Simulation summary

Be2BPN4 (111) in I-42m, no. 121; r2SCAN meta-GGA (remark: may be polar); γ_surf 2.91 J m-2
Nb3Cu2Tl2 intermetallic in P4/nmm, no. 129; r2SCAN meta-GGA; E_f 0.13 eV atom⁻¹
lithium zirconium gold nitride (LiZr3Au2N) in Fd-3m, no. 227; r2SCAN meta-GGA; E_f -0.94 eV atom⁻¹
Ba2Ir9Al9 intermetallic in Amm2, no. 38; r2SCAN+rVV10; E_f -0.82 eV atom⁻¹
W6Al4Ge3Si4 in I4/mmm; r2SCAN meta-GGA; volume 14.5 Å³ per atom
Rb5Ga12Ge14As8 (110) in F-43m, no. 216; r2SCAN+rVV10; γ_surf 0.76 J m-2
lutetium protactinium oxide (LuPaO4) in I41/amd, no. 141; r2SCAN, quasi-harmonic to first order; average linear CTE at 300 K (r2SCAN) 9.6 10⁻⁶/K; average linear thermal expansion coefficient from 300 to 1000 K calculated with r2SCAN 10.7 10⁻⁶/K; r2SCAN Grüneisen parameter γ at 300 K 2.30; thermal pressure coefficient αK_T at 300 K calculated with r²SCAN 6.07 MPa/K
CeBiHf6Si8O32 in I-42m; r2SCAN meta-GGA (remark: the magnetic order is undecided); net magnetization 0.02 μB/atom
cerium zinc zirconium nitride (CeZnZr3N6) in Cmc21, no. 36; r2SCAN meta-GGA; E_f -1.51 eV atom⁻¹
beryllium zirconium nitride (Be4ZrN4) in P2/c, no. 13; r2SCAN meta-GGA; bulk elastic modulus 210 GPa
Ru2PtGa4 in Amm2; r2SCAN meta-GGA; mass per unit volume 11.42 g/cm3; decomposition energy (negative if stable) 104 meV atom⁻¹; cohesive energy of the solid 4.63 eV atom⁻¹; density of states at the Fermi level 0.24 per eV per atom
Al8O7Cl8 in P-1, no. 2; r2SCAN+rVV10; E_f -2.50 eV atom⁻¹
MgZnF4 in Cmcm; r2SCAN+U, scaled to measurement; r²SCAN+U emission energy E_em of Mn²⁺ 2.21 eV
praseodymium cobalt germanide (PrCoGe2) in Cmcm, no. 63, (110) face; r2SCAN meta-GGA; γ_surf 1.20 J m-2
calcium iron oxide (Ca4Fe14O25) in R32, no. 155, (01-15) face; r2SCAN+U (remark: may be polar); γ_surf 1.36 J m-2
NiSeO4 in Cmcm; r2SCAN+U+rVV10; mass per unit volume 4.87 g/cm3; decomposition energy (negative if stable) -76 meV atom⁻¹ [measured: density 4.808 g/cm³ (NiSO4 type, 298 K, X-ray density, X-ray powder diffraction)]